gas-phase reaction Zn(C2H5)(hfac) → Zn + CH3CH2OC(CF3)CHC(CF3)O, hfac: hexafluoroacetylacetonate | r2SCAN-D4//PBE0-D3(BJ) (remark: not checked against measurements) | ΔH_298K of reaction 211.5 kJ/mol
Zr(CH2)(CH3)Cp2 adsorbed on Si-terminated ZrSi2(021) (axes c < a < b) | rev-vdW-DF2 | q$_{ads}$ (Bader) -0.68 e | work-function difference between the surface with and without the adsorbate, one adsorbate per 1.53 nm² -0.97 eV | upper end of the adsorbate's harmonic vibrational spectrum 3158 cm-1
monoclinic ZrO2 (P21/c), Sn on Zr's site, neutral, averaged over directions | r2SCAN + T-matrix and Boltzmann transport (remark: this method missed its lab check; the host's anharmonic force constants fit less well than usual) | defect concentration giving Δκ$_L$/κ$_L$,0 = −10% at 300 K 1.2e+20 cm⁻³
reaction [WO$_3$(OH)]⁻ + H$_4$SiO$_4$ ⇌ [WO$_3$(H$_3$SiO$_4$)]⁻ + H$_2$O in aqueous solution, ligand, in any protonation state: silicate | DLPNO-CCSD(T)/CBS//B3LYP-D4 plus ωB97M-V/SMD solvation with no outer waters (remark: not checked against measurements, and ωB97M-V/SMD's mean absolute error on binding constants is 8.1 log units) | log K at 25 °C 1.4